According to PBEsol, the Σ33(225)[1-10] symmetric tilt GB in fcc Cu (remark: the same calculation in r2SCAN missed its lab check; may depend on the cell's size) has an excess energy of the grain boundary per unit area of 0.612 J m⁻².
At the RPBE level, the CsCl-type NiAl Σ13 (510)[001] symmetric tilt grain boundary (remark: not checked against measurements) shows an excess energy of the grain boundary per unit area of 0.951 J m⁻².
At the PBEsol level, the Σ17 (530)[001] symmetric tilt grain boundary in bcc W (remark: the same calculation in r2SCAN missed its lab check) shows an excess energy of the grain boundary per unit area of 2.651 J m⁻².
At the RPBE level, the Σ31 (51-60)[0001] symmetric tilt grain boundary in hcp Ru (remark: the same calculation in r2SCAN missed its lab check; a lower structure may exist) shows an excess energy of the grain boundary per unit area of 1.801 J m⁻².
At the r2SCAN level, the Σ33 (118)[1-10] symmetric tilt grain boundary in bcc Mo (remark: this method missed its lab check) shows an excess energy of the grain boundary per unit area of 1.986 J m⁻² and a V_xs/A of 0.12 Å.
At the r2SCAN level, the Σ13 (320)[001] symmetric tilt grain boundary in rock-salt ZrN (remark: not checked against measurements) shows an excess energy of the grain boundary per unit area of 2.019 J m⁻² and a boundary excess volume V_xs per unit area of 0.40 Å.
At the r2SCAN level, the asymmetric 60° grain boundary (3 1 -12)/(0 0 1) in D023 Al3Zr (remark: not checked against measurements) shows an excess energy of the grain boundary per unit area of 1.13 J m⁻².
At the PBEsol level, the Σ37 (743)[-111] symmetric tilt grain boundary in bcc Ta (remark: the same calculation in r2SCAN missed its lab check; may depend on the cell's size) shows an excess energy of the grain boundary per unit area of 0.898 J m⁻².